DFT results

hydroxylated monoclinic HfO2(-111), with 2.3 terminal OH and 2.3 bridging OH per nm², N atom (bonded to 3 H, and to Hf of the surface; donating an H bond to O) of intact adsorbed NH3, coverage 0.76 per nm² by r²SCAN ΔSCF on r²SCAN+rVV10 geometries (remark: not checked against measurements) => N 1s chemical shift referenced to the nitrogen atom bonded to 3 H in the free NH$_3$ molecule -0.45 eV, initial-state contribution to the N 1s core-level shift relative to N bonded to 3 H in gas-phase NH$_3$ 1.49 eV, N 1s core-level shift minus its initial-state part, relative to N bonded to 3 H in gas-phase NH$_3$ -1.94 eV
am-SiO$_2$ with a surface OH concentration of 4.1 per nm², N atom (in a molecule with no bond to the surface; bonded to 2 C and Si; accepting an H bond from O) of intact adsorbed SiH3(NiPr2), coverage = 0.69/nm2 by PBEsol ΔSCF on r²SCAN+rVV10 geometries (remark: not checked against measurements; one small patch, and a learned potential made the glass; the surface is metastable, as it has a lower form; at best metastable, as a reacted form is lower) => ΔE$_B$(N 1s) relative to gaseous SiH$_3$(NiPr$_2$) (reference N bound to 2 C and Si) 0.70 eV
Si(100)-(2×1):H with H–Si–Si–H dimers, N atom (in C9H17HfN2; bonded to 2 C and Hf; one of 2 alike) of the adsorbed product of the step Si-H* + HfCp(NMe2)3 → Si-Hf(C5H5)(NMe2)2* + HNMe2, coverage = 0.85/nm2 by r²SCAN ΔSCF on r²SCAN+rVV10 geometries (remark: not checked against measurements; the product may have lower forms) => binding-energy shift of the N 1s photoelectron line from that of N with 2 C and one Hf as bonded neighbours in the gaseous HfCp(NMe2)3 precursor -0.23 eV, initial-state term of the nitrogen 1s core-level shift (CLS), taking nitrogen bonded to 2 C and Hf in an isolated (C₅H₅)Hf[N(CH₃)₂]₃ molecule as zero 1.09 eV, final-state contribution to the N 1s core-level shift relative to N bonded to 2 C and Hf in gas-phase HfCp(NMe2)3 -1.32 eV
amorphous Si$_3$N$_4$ with NH$_2$ and NH surface densities of 4.3 and 4.3 nm⁻², respectively, N atom (bonded to 2 C and Zr; one of 2 alike) of intact adsorbed ZrCp(NMe2)3, coverage = 0.86/nm2 by r²SCAN ΔSCF on r²SCAN+rVV10 geometries (remark: not checked against measurements; one small patch, and a learned potential made the glass; the surface is metastable, as it has a lower form; partly dissociated, with a bond stretched by over 18%; a bond of the surface opens) => N 1s core-level shift relative to N bonded to 2 C and Zr in gas-phase ZrCp(NMe2)3 -0.53 eV, initial-state part of the N 1s shift (relative to N bonded to 2 C and Zr in gaseous ZrCp(NMe2)3) 0.40 eV, final-state (screening) part of the N 1s shift (relative to N bonded to 2 C and Zr in gaseous ZrCp(NMe2)3) -0.93 eV
wurtzite AlN (space group P6$_3$mc, No. 186), Ga$_{Al}$ center, charge 0, atom: N with 3 Al at 1.88 to 1.89 Å and 1 Ga at 1.94 Å, 1.9 Å from the defect by PBEsol ΔSCF on r²SCAN geometries (remark: such values missed their lab check) => N 1s core-level shift relative to the perfect crystal 0.06 eV
rocksalt MgO, N$_{O}$–Va$_{O}$, charge -1, atom: N with 6 Mg at 2.05 to 2.06 Å, part of the defect by PBEsol ΔSCF on r²SCAN geometries (remark: such values missed their lab check) => N 1s XPS chemical shift vs. N on the O site (q = -1) 0.01 eV
0.25 ML O(hcp)/Ru(0001)-(2×2), N atom (bonded to 2 H and C, and to Ru of the surface; donating an H bond to O) of intact adsorbed BuNH2, coverage = 0.99/nm2 by RPBE ΔSCF on r²SCAN+rVV10 geometries (remark: not checked against measurements) => core-level N 1s binding-energy shift (relative to N bonded to 2 H and C in gaseous BuNH2, after adding the adsorbate-free surface's work function) -0.05 eV
Mo(110), with half a layer of O in threefold hollows (2×1), N atom (bonded to H and 2 C, and to Mo of the surface; donating an H bond to O) of intact adsorbed HNMe2, coverage 0.89 per nm² by r²SCAN ΔSCF on r²SCAN+rVV10 geometries (remark: not checked against measurements) => core-level N 1s binding-energy shift (relative to N bonded to H and 2 C in gaseous HNMe2, after adding the adsorbate-free surface's work function) 0.17 eV, initial-state part of the N 1s shift (relative to N bonded to H and 2 C in gaseous HNMe2, after adding the adsorbate-free surface's work function) 3.02 eV, final-state (screening) part of the N 1s shift (relative to N bonded to H and 2 C in gaseous HNMe2, after adding the adsorbate-free surface's work function) -2.85 eV
wurtzite GaN (space group P6$_3$mc, No. 186), O$_{N}$–H$_{i}$, charge 0, atom: N with 4 Ga at 1.92 to 1.96 Å, 2.4 Å from the defect by r²SCAN ΔSCF (remark: such values missed their lab check) => N 1s core-level shift relative to the perfect crystal -0.28 eV, initial-state component of the nitrogen 1s XPS chemical shift, referenced to the defect-free host -0.26 eV, final-state contribution to the N 1s core-level shift relative to the perfect crystal -0.02 eV
bare α-Al2O3(0001), N atom (in C4H12NSi; bonded to 2 C and Si, and to Al of the surface) of reacted SiH3(NEt2) (split into C4H12NSi (on Al and O) and H (on Al)), coverage 0.73 per nm² by PBEsol ΔSCF on r²SCAN+rVV10 geometries (remark: not checked against measurements; other products may be lower) => core-level N 1s binding-energy shift (relative to N bonded to 2 C and Si in gaseous SiH3(NEt2)) 0.45 eV
bare CoSi2(111), ending in a Si-Co-Si trilayer, N atom (bonded to 2 C and Ta, and to Si of the surface) of intact adsorbed Ta(NMe2)5, coverage 0.91 per nm² by PBEsol ΔSCF on r²SCAN+rVV10 geometries (remark: not checked against measurements; at best metastable, as a reacted form is lower) => core-level N 1s binding-energy shift (relative to N bonded to 2 C and Ta in gaseous Ta(NMe2)5, 1.45, 1.45 and 2.04 Å from its heavy neighbours, after adding the adsorbate-free surface's work function) 1.33 eV
pristine Rh(111), N atom (bonded to 2 C and Sn; one of 2 alike) of intact adsorbed Sn(NMe2)4, coverage = 1.01/nm2 by RPBE ΔSCF on r²SCAN+rVV10 geometries (remark: not checked against measurements; partly dissociated, with a bond stretched by over 18%; at best metastable, as a reacted form is lower) => N 1s binding energy shift with respect to N bound to 2 C and one Sn in gas-phase TDMASn after adding the work function of the adsorbate-free surface -1.17 eV
4H-SiC (space group P6$_3$mc, No. 186), C$_{i}$–N$_{i}$, 4H polytype, charge +1, on the Si site with 4 C at 1.89 to 1.90 Å and the C site with 4 Si at 1.88 to 1.90 Å, atom: N with 1 C at 1.43 Å and 3 Si at 1.82 to 1.89 Å, part of the defect by r²SCAN ΔSCF (remark: such values missed their lab check) => N 1s XPS chemical shift vs. N on the C site (q = +1) 0.06 eV, N 1s initial-state CLS vs. N_C (q = +1) -0.24 eV, final-state contribution to the N 1s core-level shift relative to N on the C site in charge state +1 0.30 eV